CaC<sub>2</sub>O<sub>4</sub> (calcium oxalate) (Pmna, no. 53) | r2SCAN shifted to the HSE06 gap | refractive index at long wavelengths: 1.52 | electronic permittivity: 2.30 | refractive index at 589 nm: 1.53 | birefringence at long wavelengths: 0.172 | birefringence at 589 nm: 0.184 | Abbe number: 49
ZnWO4 (P21/c) | r2SCAN shifted to the HSE06 gap | refractive index at long wavelengths: 2.40 | electronic permittivity: 5.77 | refractive index at 589 nm: 2.54 | birefringence at long wavelengths: 0.155 | birefringence at 589 nm: 0.160 | onset of direct absorption at 1 per μm: 2.83 eV [experiment: ZnWO4 (P2/c): refractive index = 2.19 (single crystal, at 633 nm)]